Calculated properties

Compound	Symmetry	Case	Theory	Result
Ca2PN3	Cmc2_1	-	HSE06+BSE	lowest direct exciton binding energy 0.570 eV; reflectance (589 nm) 14.30 %; 589 nm refractive index 2.216
delafossite AgAlO2	R-3m	-	HSE06+BSE	lowest direct exciton binding energy 0.455 eV; lowest bright exciton energy 3.859 eV; index of refraction n at a wavelength of 589 nm accounting for electron-hole attraction 2.477
GeP	-	two-dimensional crystal	HSE06+BSE	lowest direct exciton binding energy 0.503 eV; lowest bright exciton energy 2.363 eV
Ca2ZrSiO6	P4/mmm	1 + 1 superlattice	HSE06+BSE	lowest direct exciton binding energy 0.652 eV; lowest bright exciton energy 4.846 eV; index of refraction n at a wavelength of 589 nm accounting for electron-hole attraction 2.105
BaMgPH	P3m1	-	HSE06+BSE	lowest direct exciton binding energy 0.241 eV; lowest bright exciton energy 2.972 eV; index of refraction n at a wavelength of 589 nm accounting for electron-hole attraction 3.179
Ca2In2S5	-	two-dimensional crystal	G0W0+BSE	lowest direct exciton binding energy 0.458 eV; lowest bright exciton energy 2.236 eV
Sc2VPO8	I-4m2	1 + 1 superlattice	HSE06+BSE	lowest direct exciton binding energy 0.882 eV; lowest bright exciton energy 3.955 eV; index of refraction n at a wavelength of 589 nm accounting for electron-hole attraction 2.134